With DFT-PBE, we obtain for SnSiGe in Cm a cell volume per atom of 26.3 Å³ per atom.